Simulation summary

Formula & Symmetry & System & measured & Method & Calculated largest eigenvalue gap in the neighborhood of the Fermi level [eV] & Calculated energy of the lowest unoccupied state relative to the highest occupied state [eV] \\
\hline
chalcopyrite copper gallium diselenide & - & - & band gap 1.63 eV (chalcopyrite, 298 K) & HSE06 & 1.359 & 1.359 \\
Ga$_{2}$Al$_{4}$P$_{3}$As$_{3}$ & Pmm2, orthorhombic & substitutional indium on the gallium site (next to 2 As and 2 P), 1 out of 4 & - & HSE06 & 2.023 & 2.023 \\
Ga2Al2P3As & Pm & neutral Al vacancy (next to 2 As and 2 P), 32-atom cell & - & r²SCAN+D4 & 1.377 & 0.000 \\
InAl$_{5}$P$_{2}$As$_{4}$ & Pm, monoclinic & - & - & HSE06 & 1.669 & 1.669 \\